rhombohedral KScSeTe [R3m, No. 160], (11-20) slab, 4.1-Å-thick slab by DFT-r2SCAN → ionization potential 5.24 eV
rhombohedral chromium gallium carbide [R3m, No. 160], (11-20) slab, 7.1-Å-thick slab by PBEsol+DMFT → largest lasting moment of a d shell in the paramagnet 2.493 μB, largest instantaneous moment of a d shell 2.974 μB
orthorhombic U-Pb compound UPb2 [Cmmm, No. 65], (100) slab, 9.0-Å-thick slab by DFT-PBEsol → magnetic moment 0.41 μB/atom
CaRh2GaSi [P4/nmm], (100) surface, 8.2 Å film by HISS → work function 3.89 eV
rhombohedral ordered Hf0.75Ti0.25Se2 [R-3m, No. 166], neutral interstitial oxygen atom (O(i)), supercell of 24 atoms by rev-vdW-DF2 → density of states within about 0.4 eV of the Fermi level 0.169 states/eV per atom
trigonal hafnium tantalum nitride (HfTa5N6) [P-3m1, No. 164] by HISS → density of states within about 0.4 eV of the Fermi level 0.224 states/eV per atom
tetragonal manganese cobalt telluride (MnCoTe2) [P-4m2, No. 115] by DFT (LDA) (remark: doubtful) → density of states within about 0.2 eV of the Fermi level 1.069 states/eV per atom, mean Fermi velocity 1.942 10⁵ m/s, spin polarisation near the Fermi level 4.83 %, largest spin moment on one atom 2.781 μB
monoclinic tantalum niobium vanadium carbide (Ta3Nb2VC6) [C2/m, No. 12], (010) slab, 14.0-Å-thick slab by BEEF-vdW → density of states within about 0.2 eV of the Fermi level 0.480 states/eV per atom
cubic rubidium niobium chloride (Rb2NbCl6) [Fm-3m, No. 225], neutral niobium self-interstitial (Nb(i)), 36-site supercell, all Δμ = 0 relative to the elemental phases by r²SCAN+SOC (remark: doubtful: it includes the strain energy of another functional's geometry) → formation energy 2.58 eV
rhombohedral BSiPN4 [R3, No. 146], neutral nitrogen vacancy (VN) (3-fold site), supercell of 56 atoms by DFT-PBEsol → net spin moment of the cell 1 μB, largest spin moment on one atom 0.101 μB
Sr2PdTeO6 [C2/m] by B3LYP → calculated widest gap near the Fermi level 3.477 eV, calculated gap between filled and empty levels 3.477 eV
RuPt4Pd3 [I4/mmm], (100) surface, 7.7 Å film by DFT-PBEsol → density of states within about 0.2 eV of the Fermi level 1.738 states/eV per atom
hexagonal zirconium iron aluminum silicide (Zr3FeAl3Si2) [P-62m, No. 189], (10-10) slab, 17.1-Å-thick slab by DFT-r2SCAN → work function 3.61 eV
triclinic SnGeSi2O8 [P1, No. 1] by DFT-r2SCAN → volume 15.6 Å³/atom
orthorhombic Co-Pd-Ni compound CoPd3Ni3 [Imm2, No. 44] by EAM (force field) → shear modulus (Hill average) 48.93 GPa, Young's modulus (Hill average) 133.2 GPa, Poisson's ratio (Hill average) 0.362, longitudinal speed of sound in a polycrystal 4.696 km/s, transverse speed of sound in a polycrystal 2.186 km/s, elastic Debye temperature 313.0 K
tetragonal calcium titanium platinum silicide (Ca2TiPt3Si4) [P-4m2, No. 115], neutral silicon vacancy (VSi) (site 2 of 3), supercell of 40 atoms by DFT-PBEsol → density of states within about 0.4 eV of the Fermi level 0.515 states/eV per atom